Calculated properties

r²SCAN run on KNd₂CuS₄ in Cmcm finished: average LO phonon energy = 31 meV
r2SCAN+rVV10 run on Sc₂GeTe₄ in C2/m (remark: without LO-TO splitting) finished: highest-frequency Γ mode without LO–TO splitting = 246 1/cm
HSE06 with spin–orbit coupling run on SrAg₂GeSe₄ in I222, electron carriers finished: Seebeck coefficient (1e+18 cm⁻³ doping, 600 K) = -487 μV K⁻¹, Seebeck coefficient (1e+19 cm⁻³ doping, 600 K) = -294 μV K⁻¹, Seebeck coefficient (1e+20 cm⁻³ doping, 600 K) = -129 μV K⁻¹, Seebeck coefficient (1e+21 cm⁻³ doping, 600 K) = -73 μV K⁻¹
r²SCAN run on ZnBeSi₂N₄ in I-4 finished: average LO phonon energy = 111 meV
HSE06 with spin–orbit coupling run on barium aluminate in Ama2, electron carriers finished: Seebeck coefficient (1e+18 cm⁻³ doping, 600 K) = -482 μV K⁻¹, Seebeck coefficient (1e+19 cm⁻³ doping, 600 K) = -286 μV K⁻¹, Seebeck coefficient (1e+20 cm⁻³ doping, 600 K) = -115 μV K⁻¹
PBEsol run on Mn₂GaAl in Pmmm finished: intrinsic resistivity at 300 K = 16 uOhm cm
r²SCAN run on CuAlTeS in I2₁2₁2₁ finished: calculated energy band gap = 1.2 eV
r2SCAN+rVV10 run on tin sesquiselenide in Cc finished: upper bound on the polar well depth = -50.8 meV atom⁻¹, energy of the nonpolar reference structure relative to the polar phase = -50.8 meV atom⁻¹
r2SCAN+rVV10 and HSE06 run on AgVP2Se6 in P1 finished: ion-clamped dielectric constant = 7.75, phonon contribution to the static permittivity = 2.47, refractive index (RI) = 2.78, birefringence Δn = 0.733, sub-bandgap reflectance = 0.222, αel = 38.8 Å³ per formula unit
r2SCAN+rVV10 run on CaMnSb₂ in P4/nmm (remark: has imaginary modes; without LO-TO splitting) finished: highest-frequency Γ mode without LO–TO splitting = 219 1/cm
r2SCAN+rVV10 run on Zn₃In₂Te₆ in R3 finished: vibrational free energy F_vib at T = 50 K = 20 meV atom⁻¹, vibrational free energy F_vib at T = 100 K = 13 meV atom⁻¹, vibrational free energy F_vib at T = 200 K = -15 meV atom⁻¹, vibrational free energy F_vib at T = 298 K = -55 meV atom⁻¹, vibrational free energy F_vib at T = 600 K = -221 meV atom⁻¹, vibrational free energy F_vib at T = 1000 K = -501 meV atom⁻¹
r2SCAN+rVV10 run on Hg4Te3Se in Pmn21 (remark: without LO-TO splitting) finished: highest-frequency Γ mode without LO–TO splitting = 164 1/cm
r²SCAN run on NdOF in Pnma finished: Nd a-axis RMS displacement at 298 K = 0.071 Å, RMS atomic displacement (Nd, b axis, 298 K) = 0.071 Å, u_rms of Nd along c at 298 K = 0.068 Å, O a-axis RMS displacement at 298 K = 0.086 Å, RMS atomic displacement (O, b axis, 298 K) = 0.077 Å, u_rms of O along c at 298 K = 0.080 Å
r2SCAN with spin–orbit coupling run on Dy₂B₄C in Immm (remark: The undoped crystal's own electrons and holes change the coefficient by 10 μV/K or more up to 10²¹ per cm³ at 300 K, up to 10²¹ at 600 K and up to 10²¹ at 900 K, and the second set's often at heavier doping and lower temperature too. Those values, of which some even have their sign reversed, hang on the overlap, and on giving electrons and holes the same relaxation time. r2SCAN can close a real gap) finished: intrinsic σ/τ at 300 K = 400 ×10¹⁸ per Ω m s, intrinsic σ/τ at 600 K = 400 ×10¹⁸ per Ω m s, intrinsic σ/τ at 900 K = 400 ×10¹⁸ per Ω m s
r²SCAN run on Sr₂InGaS₅ in Cmc2₁, temperature: 300 K finished: median group velocity vg of the heat carriers in the direction of maximum thermal conductivity = 1.6 km/s, median heat-carrier lifetime in the most thermally conductive direction = 2.7 ps
r²SCAN run on Ba₂Si₅N₈ in Pmn2₁, temperature: 600 K finished: κ_lat (a axis) = 5.7 W m⁻¹ K⁻¹, LTC along the b-axis = 4.1 W m⁻¹ K⁻¹, lattice thermal conductivity along the c axis = 5.5 W m⁻¹ K⁻¹
r²SCAN run on Ba4Y2Cu6O13 in Pmmm finished: αV/3 at 100 K = 9.0 10⁻⁶/K, αV/3 at 200 K = 12.9 10⁻⁶/K, αV/3 at 300 K = 14.3 10⁻⁶/K, αV/3 at 400 K = 15.0 10⁻⁶/K, αV/3 at 500 K = 15.3 10⁻⁶/K, αV/3 at 700 K = 15.7 10⁻⁶/K
r²SCAN run on Hf₂Te in C2/m finished: vibrational free energy F_vib at T = 50 K = 21 meV atom⁻¹, vibrational free energy F_vib at T = 100 K = 15 meV atom⁻¹, vibrational free energy F_vib at T = 200 K = -11 meV atom⁻¹, vibrational free energy F_vib at T = 298 K = -48 meV atom⁻¹, vibrational free energy F_vib at T = 600 K = -207 meV atom⁻¹, vibrational free energy F_vib at T = 1000 K = -478 meV atom⁻¹
r²SCAN run on Ba₂InO₃F in P4/nmm finished: ωLO,max = 633 1/cm
r2SCAN+rVV10 run on Bi2Ge2S5 in P-3m1 finished: formation enthalpy = -0.3 eV atom⁻¹
r²SCAN run on magnesium metavanadate in C2/c, temperature: 600 K finished: frequency below which phonons contribute 50% of κL in 100 nm grains = 132 1/cm, frequency below which phonons contribute 90% of κL in 100 nm grains = 779 1/cm
r2SCAN+rVV10 run on Ba5Sb2OS in P4/mmm (remark: has imaginary modes) finished: most imaginary phonon frequency = -79 1/cm, frequency of the highest phonon mode = 395 1/cm, maximum longitudinal phonon frequency at the Gamma point = 279 1/cm
r²SCAN run on A-type Lu2O3 in P-3m1 finished: one-dimensional r.m.s. amplitude of vibration of lutetium atoms at 298 K = 0.071 Å, one-dimensional r.m.s. amplitude of vibration of oxygen atoms at 298 K = 0.087 Å
r2SCAN+U run on CaMn₂SnO₆ in R3 finished: mean atomic volume = 12 Å3/atom
r²SCAN run on SrAgP in P6₃/mmc finished: dω_max/dP = 8.3 cm-1/GPa, Grüneisen constant of the highest-frequency vibration = 2.03, minimum of −∂ln ωi/∂ln V over modes with ωi ≥ 50 cm-1 = -0.4, bulk modulus B = 59 GPa
r²SCAN run on PdTi₂S₄ in C2/m finished: ħω_p = 2.0 eV, RMS Fermi speed = 0.35 ×10⁶ m/s, logarithmic average phonon frequency ω_log = 16 meV, α²F(ω)/ω-weighted RMS phonon energy = 23 meV, λ⟨ω²⟩ = 170 meV², λ-weighted median phonon energy = 15 meV
r²SCAN run on LiAuS in Fddd finished: one-dimensional r.m.s. amplitude of vibration of lithium atoms at 0 K = 0.102 Å, one-dimensional r.m.s. amplitude of vibration of gold atoms at 0 K = 0.042 Å, one-dimensional r.m.s. amplitude of vibration of sulfur atoms at 0 K = 0.056 Å
r²SCAN run on Hf₂Zn in I4/mmm finished: energy below which phonons contribute half of the electrical resistivity at 77 K = 11 meV
r2SCAN with spin–orbit coupling run on magnesium tetraboride in Pnma, mobile holes (h⁺) (remark: The undoped crystal's own electrons and holes change the coefficient by 10 μV/K or more up to 10¹⁸ per cm³ at 600 K and up to 10¹⁹ at 900 K, and the second set's often at heavier doping and lower temperature too. Those values hang on the gap, and on giving electrons and holes the same relaxation time. r2SCAN usually makes a gap too narrow. HSE06 gives these bands a gap of 0.67 eV) finished: maximum PF/τ at 300 K = 3.1 ×10¹⁰ W/(m K² s), maximum PF/τ at 600 K = 8.0 ×10¹⁰ W/(m K² s), maximum PF/τ at 900 K = 14 ×10¹⁰ W/(m K² s)
r2SCAN+U run on Sr2FeNbO6 in P21/c finished: Sr a-axis RMS displacement at 298 K = 0.083 Å, RMS atomic displacement (Sr, b axis, 298 K) = 0.090 Å, u_rms of Sr along c at 298 K = 0.084 Å, Fe a-axis RMS displacement at 298 K = 0.062 Å, RMS atomic displacement (Fe, b axis, 298 K) = 0.062 Å, u_rms of Fe along c at 298 K = 0.062 Å
r²SCAN run on PrBi2O4Br in P4/mmm, at 300 K finished: κ_lat (a axis) = 8.0 W m⁻¹ K⁻¹, LTC along the b-axis = 8.0 W m⁻¹ K⁻¹, lattice thermal conductivity along the c axis = 1.2 W m⁻¹ K⁻¹
HSE06 with spin–orbit coupling run on barium hexaboride in Pm-3m, electron carriers finished: Seebeck coefficient (1e+18 cm⁻³ doping, 900 K) = -70 μV K⁻¹, Seebeck coefficient (1e+19 cm⁻³ doping, 900 K) = -200 μV K⁻¹, Seebeck coefficient (1e+20 cm⁻³ doping, 900 K) = -176 μV K⁻¹